Compound; Space group; Case; Method; Defect formation energy [eV]
beta-carborundum; -; neutral Si vacancy, 32-site supercell, μ_C at the C-rich limit; DFT-PBE; 7.16
InGaAsSb; P3m1; neutral As vacancy (next to 1 Ga and 3 In), 32-atom cell, from the pure elements; PET-OMat-S (machine-learned potential); 2.12
GaAlO3; R32; neutral O vacancy (site 2 of 2), 40-atom cell, from the pure elements; SevenNet-l3i5 (machine-learned potential); 5.12
Ba3HfTi2O9; Cmm2, orthorhombic; neutral O vacancy (next to 2 Hf), supercell size: 30 atoms, reference: pure elements; SevenNet-l3i5 (machine-learned potential); 6.52
Sr3Mg3N4; P2/m, monoclinic; neutral H interstitial defect, supercell size: 30 atoms, reference: pure elements; DFT-PBE; -0.52
paratellurite (tellurium(IV) oxide); -; neutral H interstitial defect, 24-site supercell, μ_O at the O-rich limit; MACE-MPA-0+D3(BJ) (machine-learned potential); -0.33
LaYPd5Zn5; P3m1; neutral Zn-on-Pd antisite (next to 3 La, 3 Pd and 6 Zn), 36-atom cell, from the pure elements; DFT-PBEsol; 0.80
Ta3NbC4; P-6m2, hexagonal; neutral Ta-on-Nb antisite defect, supercell size: 32 atoms, reference: pure elements; PET-MAD-S 1.6 (machine-learned potential); -0.08